r²SCAN predicts that BaCoRuO5 in P42/mmc has a magnetic energy difference ΔE = E_other − EFM (lowest-energy other order) of -157 meV per magnetic atom.